Calculated properties

compound & system & theory & H-S bond distance at the defect site [Å] \\
\hline
2H-WS2 & interstitial H, 2H polytype, lattice fixed to experiment, defect charge -1, point group Cs & RPBE & 1.511 \\